First-principles data

CSeTiZr (P63mc); MS0; density of states within about 0.4 eV of the Fermi level: 0.272 states/eV per atom
Zr4Ti2NbBi (Amm2); vdW-DF2; density of states within about 0.4 eV of the Fermi level: 1.276 states/eV per atom; energy of mixing from Ti6NbBi and Zr6NbBi in the Amm2 structure: 6.184 meV/atom